With r2SCAN, we obtain for an O atom (bonded to 2 In and 1 Zn; 2.86 Å from the defect) at an O vacancy holding one H (charge -1; as H on metal; the missing O was bonded to 1 In, 1 Ga and 2 Zn; nearest metals Ga at 1.9 Å, Zn at 2.4 Å, Zn at 2.5 Å, In at 2.9 Å and Ga at 3.4 Å) in amorphous InGaZnO4 (cooled at 270 K/ps) (remark: not checked against measurements; a learned potential made the glass; it may ionize in a larger cell; metals trap two of the electrons, and in HSE06 such forms are almost never as stable as charge +1; without the cell's charged background, about 0.2 eV higher per unit of positive charge; with the core hole its sign may differ) an initial-state O 1s binding-energy shift (relative to its element's mean in the defect-free film) of -0.49 eV and an initial-state O 1s binding-energy shift (relative to the same atom without the defect) of 0.30 eV.

With r²SCAN on HSE06 geometries, we obtain for Ag(i) in low quartz (silicon(IV) oxide) (charge +2, spin 1/2, about C2 symmetry, nucleus: O with 2 Si at 1.64 to 1.66 Å and 1 Ag at 2.41 Å, 2.41 Å from the atom with the most spin, mean of 2 alike) a quadrupole coupling eQVzz/h of ¹⁷O of -4.53 MHz and a net spin on the atom (in its Voronoi cell) of 0.060 electrons.

Calculations on the gas-phase ion-pair dissociation e⁻ + GeH2Br → GeHBr⁺ + H⁻ + e⁻ with CCSD(T)//ωB97X-D3(BJ) (remark: not checked against measurements) yield a thermochemical threshold energy at 0 K of 10.45 eV.

Calculations on the gas-phase ion-pair formation e⁻ + ZnPh2 → ZnPh⁺ + Ph⁻ + e⁻ with r²SCAN-D4//ωB97X-D3(BJ) (remark: not checked against measurements) yield a thermochemical threshold energy at 0 K of 9.63 eV.

With rev-vdW-DF2, we obtain for SiF2CH3* → CH3* + SiF2* on Ni-terminated δ-Ni2Si(100) (b < a < c) (remark: not checked against measurements) a reaction energy (each species adsorbed separately) of 0.29 eV.

Calculations on O on S's site beside O on S's site in the same plane in free-standing monolayer 2H-MoS2 with r²SCAN+rVV10 (remark: not checked against measurements) yield a binding energy (positive if they attract) (between neutral defects) of -0.03 eV.

Calculations on Hf(NEt2)4 adsorbed on amorphous Si3N4 with 4.3 NH2 and 4.3 NH per nm² (coverage 0.43 per nm², intact) with RPBE-D3//r²SCAN+rVV10 (remark: not checked against measurements; one small patch, and a learned potential made the glass; the surface is metastable, as it has a lower form) yield an adsorption energy (negative if bound) of -1.16 eV.

Calculations on the gas-phase dissociative ionization e⁻ + Sn(iPr) → Sn⁺ + iPr + 2 e⁻ with PBE0-D3(BJ)//ωB97X-D3(BJ) (remark: not checked against measurements) yield a thermochemical threshold energy at 0 K of 8.95 eV.

Calculations on the V(O)–Ge(Al) complex in α-aluminum(III) oxide (charge 0, spin 1/2, about C1 symmetry, nucleus: O with 3 Al at 1.84 to 1.97 Å and 1 Ge at 1.95 Å, 1.95 Å from the atom with the most spin) with DD-PBE0 on HSE06 geometries yield an isotropic ¹⁷O hyperfine coupling a of -57.4 MHz, an axial ¹⁷O hyperfine coupling b (A∥ = a + 2b) of -7.96 MHz and a net spin on the atom (in its Voronoi cell) of 0.046 electrons.

Calculations on Pt(CH2CHCH2)* → Pt* + CH2CHCH2* on the Si-terminated PtSi(011) surface (b < a < c) with rev-vdW-DF2 (remark: this method missed its lab check) yield an activation barrier from the adsorbed reactant of 0.50 eV.

With r²SCAN+rVV10, we obtain for tetrakis(dimethylamido)titanium adsorbed on a full inhibitor layer of aniline (bound by aniline → C6H6N* + ½ H2; 1.9 per nm²), less one molecule per cell, on clean (0001) facet of Ru (1.57 nm² cell) a shortest distance from the molecule's N to the surface's Ru of 2.18 Å, a shortest distance from the molecule's Ti to the surface's Ru of 2.76 Å, a height of the precursor's Ti above the undisturbed layer's top heavy atom of 0.3 Å and a net Bader charge of the adsorbed molecule of -0.08 e.

With ωB97M-V//PBE0-D3(BJ), we obtain for the gas-phase reaction NbCl5(CO) → NbCl5 + CO (remark: not checked against measurements) a bond dissociation enthalpy at 298 K of 28.3 kJ/mol, a Gibbs energy of reaction at 298 K and 1 bar of -14 kJ/mol, a Gibbs energy of reaction at 500 K and 1 bar of -44 kJ/mol and a Gibbs energy of reaction at 700 K and 1 bar of -73 kJ/mol.

Calculations on V(Al) in Ru2Al3 in #139 (the 2a Al site) with LAK + defect scattering theory (remark: not checked against measurements) yield a residual resistivity in the dilute limit (averaged over directions) of 28.5 μΩ cm per at.%.

With ωB97M-V//ωB97X-D3(BJ), we obtain for the gas-phase dissociative ionization e⁻ + Zr(NH2)2(NMe2) → Zr(NH2)2 + NMe2⁺ + 2 e⁻ (remark: not checked against measurements; a ground state's spin is unsure; spin-contaminated; the ion is taken intact, though it has a lower isomer) a thermochemical threshold energy at 0 K of 12.78 eV.

Calculations on the ion-pair process e⁻ + Ni(CO)(PH3) → [Ni(PH3)]⁻ + [CO]⁺ + e⁻ (gas phase) with r²SCAN-D4//ωB97X-D3(BJ) (remark: not checked against measurements; the double hybrid and the other functionals disagree) yield a thermochemical threshold energy at 0 K of 16.21 eV.

With rev-vdW-DF2, we obtain for SiCl3CH2CHCH2 surface species on a CoSi2(111) slab with silicon termination a shortest bond from adsorbate C to surface Si of 1.97 Å, a longest C-C bond length within the adsorbate of 1.57 Å, a C-Si bond length within the adsorbate of 1.88 Å and a Si-Cl bond length within the adsorbate of 2.06 Å.

With r²SCAN+rVV10, we obtain for the reaction B2H6 → B2H5* + H* (opening one of the surface's Si-Si bonds) on H/Si(110) (1 H on each first-layer Si) (1.25 nm² cell) (remark: not checked against measurements) a reaction energy (from the separated reactants to the adsorbed products) of 0.56 eV.

Calculations on the gas-phase dissociative ionization e⁻ + Ru(allyl)Cl(CO)3 → RuCl(CO)3 + allyl⁺ + 2 e⁻ with PBE0-D3(BJ)//ωB97X-D3(BJ) (remark: not checked against measurements) yield a thermochemical threshold energy at 0 K of 10.67 eV.

With ωB97M-V//ωB97X-D3(BJ), we obtain for gaseous HfHCl (name: chlorohydridohafnium) a Hf 5d share of the extra electron's orbital in the relaxed anion of 90 %, a Hf 6s share of the extra electron's orbital in the relaxed anion of 5 %, a share of the extra electron's orbital in the relaxed anion that lies outside the free atoms' occupied shells of 5 % and a root-mean-square radius of the extra electron's orbital in the relaxed anion of 1.6 Å.

Calculations on the hydrolytic cleavage of the Si-O bond in aqueous Si(CH3)(OH)2-OSi(OH)3 (a cluster representing a low-k OSG dielectric) (3 further explicit waters, in pure water, associative path) with ωB97M-V/SMD//B3LYP-D4 (remark: this method missed its lab check) yield a Gibbs energy barrier at 25 °C (largest rise from the reactants or any minimum reached first) of 101.6 kJ/mol and a log10 of the Eyring rate per bond in s⁻¹ (25 °C, in pure water) of -5.0.

Calculations on the V(C)–F(C) complex in 4H-carborundum (4H polytype, charge 0, spin 1/2, on the quasi-cubic site of C and the quasi-cubic site of C, about C1 symmetry, nucleus: Si with 3 C at 1.88 to 1.96 Å and 1 Si at 2.43 Å, 2.96 Å from the atom with the most spin) with r²SCAN on HSE06 geometries yield a net spin on the atom (in its Voronoi cell) of 0.035 electrons.

Calculations on TiO2 in the rutile structure with Ti partially replaced by Zn and Ta (2 and 4, respectively, in 12 formula units) (lowest arrangement found, stress-free, space group Cmm2, the ideal rutile cell's axes a ≤ b) with LDA (remark: not checked against measurements) yield a lattice constant a of 4.621 Å, a lattice constant b of 4.621 Å, a lattice constant c of 2.995 Å, a volume per formula unit of 31.98 Å³ and a largest deviation of a cell angle from 90° of 0.2 degrees.

Calculations on a free-standing (101) slab of tetragonal (P42/nmc) HfO2 with 3 cation layers (indexed on a 3.6 × 3.6 × 5.2 Å cell, with 4 H2O taken up on each face per 45 Å² cell) with r²SCAN+rVV10 (remark: not checked against measurements; it may have no barrier to the lower form; sensitive to the arrangement of H; only metastable) yield a magnitude of the difference between its faces' vacuum levels of 0.00 eV and a change in ionisation energy from the bare film (from the bulk band edge, mean of both faces) of -1.96 eV.

Calculations on the reaction MoOF4 → MoOF3* + F* at a full inhibitor layer of butanethiol (bound by BuSH → C4H9S* + ½ H2; 5.6 per nm²), less one molecule per cell, on bare TiN(100) (1.78 nm² cell, gas at 10 Pa) with transition-state theory on r²SCAN+rVV10 (remark: not checked against measurements; from a constrained structure, not a true saddle; the inhibitors move aside, over an unknown barrier; the reference layer relaxed to a lower form; the top may be a constrained point on the way into the layer; with estimated vibrations) yield a log10 of the reverse rate constant in s⁻¹ (400 °C) of 2.6.

Calculations on the Zn(Ga)–C(O) complex in β-gallium sesquioxide (charge +3, at a 4-fold site of Ga and a 3-fold site of O, C1 symmetry) with HSE06 at r²SCAN's lattice yield a mean distance from C to 3 O neighbours (for the defect's C) of 1.282 Å.

With r²SCAN+rVV10 on rescaled rev-vdW-DF2 geometries, we obtain for Sc-terminated ScSi(010) with one Sc atom in the surface plane replaced by Ru (axes c < a < b) (remark: the same calculation in rev-vdW-DF2 missed its lab check on pure metals) a substitution energy (Ru taken from solid Ru, Sc returned to solid Sc) of 1.45 eV.

Calculations on initially bare bixbyite In2O3(111), after replacing 1.7 O per nm² by 2 Br each (1.78 nm² cell) with r²SCAN+rVV10 (remark: from a provisional projection) yield a mean ICOHP of the intact back bonds to O before the modification (surface In bonded to 1 Br of the added atoms) of -3.48 eV and a mean ICOHP of the intact back bonds to O after the modification (surface In bonded to 1 Br of the added atoms) of -3.51 eV.

Calculations on gaseous Zn(HCOO)Cl with ωB97X-D3(BJ) yield a dipole moment of 2.56 D.

With LAK on r²SCAN geometries, we obtain for an O atom (bonded to 3 In and 1 Ga; 3.16 Å from the defect) at an O vacancy (charge +2; the missing O was bonded to 2 In and 1 Ga; nearest metals Ga at 1.9 Å, In at 2.2 Å, In at 2.2 Å, In at 3.4 Å and In at 3.8 Å) in a-In–Ga–Zn–O with cation ratio In:Ga:Zn = 3:1:1 (remark: such values missed their lab check; a learned potential made the glass; includes a lasting rearrangement of the glass) a quadrupole coupling C_Q of ¹⁷O of -1.52 MHz.

With r2SCAN, we obtain for Mg on Ru's site in amorphous Ru37Ta37N26 (mean over sites) (remark: not checked against measurements; a learned potential made the glass; only 1 site gave a value; sites were chosen for an easy hop of the host's atom) a binding energy to a neighbouring Ru vacancy (positive if they attract) of 0.21 eV.

With r²SCAN+rVV10, we obtain for HNMe2 adsorbed on hydroxylated wurtzite ZnO(0001), with 5.6 bridging OH per nm² (coverage 0.92 per nm², intact) (remark: the slab has an unscreened polarization field; a bond of the surface opens) a net Bader charge on the adsorbate of 0.05 e and a vacuum level shift on adsorption of -0.14 eV.

Calculations on CH3OH* dissociation to CH2OH* + H* over the Ru/Si-terminated CsCl-type RuSi(110) slab with RPBE//rev-vdW-DF2 (remark: not checked against measurements) yield a reaction energy (each species adsorbed separately) of 0.76 eV.